First-principles data

Crystal & Symmetry & Theory & Rigidity modulus [GPa] & Elastic modulus [GPa] \\
\hline
Hf1 S3 & P21/m & r2SCAN+rVV10 & 28 & 70 \\
Si1 Ta3 & Pnma & r2SCAN meta-GGA & 102 & 263 \\
Gd1 O4 V1 & Ia-3d & r2SCAN meta-GGA & 45 & 116 \\
Li3VO4 & Pmn21 & r2SCAN+U+rVV10 & 36 & 93 \\